DFT results

Q: What does r2SCAN give for La2CuGa7 (P-4m2, #115)?
A: The computed band gap is 0.00 eV.

Q: What does HSE06 give for CsKCo2Cl8 (P-1)?
A: The computed band gap is 2.55 eV.

Q: What does r2SCAN+U give for Na2Cu(SO4)2·6H2O (P2_1/c, #14)?
A: The computed band gap is 2.88 eV.

Task: estimate the r2SCAN+U+rVV10 result for RbTiSnCl6 (C2, #5).
Answer: computed band gap 1.77 eV

Q: What does HSE06 give for PdAlCr4S8 (I-4m2, #119)?
A: The computed band gap is 1.35 eV.

Task: estimate the HSE06 result for PdAu8Sn2 (Immm, #71).
Answer: computed band gap 0.00 eV

Q: What does r2SCAN+U give for Cu3RhF9 (Cc, #9)?
A: The computed band gap is 1.40 eV.

Q: What does r2SCAN give for Zr6Fe2Zn (Immm, #71)?
A: The computed band gap is 0.00 eV.

Task: estimate the r2SCAN result for HfTaAs (Pnma).
Answer: computed band gap 0.00 eV

Q: What does HSE06 give for CaFeCoAs2 (I-4m2)?
A: The computed band gap is 0.00 eV.

Q: What does r2SCAN give for SrRhH5 (Pbcm, #57)?
A: The computed band gap is 1.90 eV.

Task: estimate the HSE06 result for Au3Sb (Pnma, #62).
Answer: computed band gap 0.00 eV